Calculated properties

Crystal & Case & Method & Remark & C–C distance at the transition state (breaking bond) [angstrom] & Magnitude of the TS imaginary frequency with the slab atoms held fixed [cm⁻¹] & net QTAIM charge on the adsorbate in the transition state [e] & Zero-point energy correction to the forward activation energy [eV] \\
\hline
CCC* → C2* + C* on Si-terminated CoSi$_2$(111) & - & rev-vdW-DF2 & the surface itself rearranges & 2.18 & 417 & -3.46 & -0.06 \\
reaction cyclo[CCCHCHCH]* → CHCHCCCH* on Co/Si-terminated CoSi(100) precovered with 16.2 Si per nm² & 1.17 nm² cell & rev-vdW-DF2 & the barrier may be far too high, as the path may not begin at the reactant's lowest pose; the surface itself rearranges; the layer rearranges into a lower form than its reference; the layer is metastable & 2.23 & 493 & -2.54 & -0.11 \\
*CH$_2$CH → *CH$_2$ + *CH on the Al-terminated (100) facet of RuAl & - & rev-vdW-DF2 & - & 2.37 & 317 & -2.31 & -0.11 \\
decomposition of adsorbed CCHCHCC to adsorbed CHCHC and adsorbed C2 on the Mo(321) surface & - & rev-vdW-DF2 & - & 2.05 & 296 & -2.53 & -0.06 \\